Computed values

PET-OMat-S (machine-learned potential) run on rock-salt GeSe (space group Fm-3m) finished: arithmetic mean of the Voigt and Reuss shear moduli = 31.67 GPa, VRH-averaged elastic modulus E = 78.01 GPa, elastic stiffness coefficient c11 = 136.6 GPa, elastic stiffness coefficient c12 = 4.38 GPa, elastic stiffness coefficient c44 = 18.39 GPa, Poisson's ratio (Hill) = 0.232
DFT-LDA run on BiRuO₃ (space group No. 160) (remark: doubtful: it includes the strain energy of another functional's geometry) finished: ΔEf = -1.12 eV/atom
DFT (PBE) run on VWN₂ (space group No. 25), P = 2.5 GPa finished: N(E) within ~0.2 eV of EF = 0.471 states/eV per atom, average vF = 4.039 10⁵ m/s
DFT (PBE) run on D019 Fe₃Sn (space group No. 194), (0001) plane strained biaxially by +0.5% finished: N(E) within ~0.2 eV of EF = 0.618 states/eV per atom, spin polarisation in the vicinity of the Fermi level = -3.07 %, maximum local spin moment = 2.359 μB, strain energy Es = 0.318 meV per atom, ⟨σ∥⟩ (tension positive) = 0.852 GPa [experimental value: unstrained Fe3Sn (D0_19, P63/mmc): ordered moment = 2.27 μB (for Fe, 77 K)]
r²SCAN+rVV10 run on CdIn₂SnO₆ (space group No. 187) finished: N(E) within ~0.2 eV of EF = 0.089 states/eV per atom
PBE+D3 run on In₂SbBi (space group No. 99), (001) plane strained biaxially by +2.25% (remark: doubtful) finished: N(E) within ~0.4 eV of EF = 0.354 states/eV per atom
MACE-MPA-0 (machine-learned potential) run on Co₅NiSi₃ (space group No. 38) finished: lowest optical phonon frequency at Γ (imaginary shown as negative) = 85.25 1/cm
PET-OMat-S (machine-learned potential) run on PdNi₃Ge₄ (space group No. 6) finished: lowest optical phonon frequency at Γ (imaginary shown as negative) = 92.47 1/cm
DFT (PBEsol) run on ScTaNb₂Mn₂ (space group No. 44), P = 10 GPa finished: V/N = 15.1 A^3/atom
GFN1-xTB (tight binding) run on rock salt titanium mononitride, (001) biaxial strain, ε∥ = +2%, ε⊥ = 0 finished: lowest optical phonon frequency at Γ (imaginary shown as negative) = 238.0 1/cm
EAM (force field) run on Ni₂Cu₃Al (space group No. 6), (001) plane strained biaxially by +2.4% finished: strain energy Es = 7.481 meV per atom, ⟨σ∥⟩ (tension positive) = 3.748 GPa
PET-MAD-S 1.6 (machine-learned potential) run on wurtzite InAs (space group P63mc) finished: polycrystalline transverse sound velocity = 2.201 km/s, Debye characteristic temperature from elastic data = 239.7 K [experimental value: InAs (F-43m): transverse speed of sound = 2.35 km/s; InAs (zincblende, F-43m): Debye temperature = 251 K (0 K, from elastic constants)]
DFT (PBE) run on NdCo3In6 (space group Pmmn) finished: V/N = 20.3 A^3/atom
PET-MAD-S 1.6 (machine-learned potential) run on BeCd₄Zn₃Te₈ (space group No. 6), (100) plane strained biaxially by -1% finished: V/N = 30.5 A^3/atom
r2SCAN meta-GGA run on Sr2PtO2S2 (space group Imm2), +1% uniaxial strain along [001] (remark: doubtful) finished: N(E) within ~0.2 eV of EF = 0.074 states/eV per atom
DFT (PBEsol) run on Ti2Nb2VN5 (space group I4mm), -2% biaxial strain in the (100) plane finished: V/N = 9.5 A^3/atom